{"compound": "KGdPdO3", "space_group": "C2/m, No. 12", "method": "DFT (r2SCAN)", "avg. Bader charge (K) [e]": 0.82, "avg. Bader charge (Gd) [e]": 2.12, "avg. Bader charge (Pd) [e]": 0.76, "avg. Bader charge (O) [e]": -1.23}
{"compound": "CmS2", "space_group": "P21/c", "method": "hybrid DFT (HSE06)", "calculated electronic band gap [eV]": 1.30}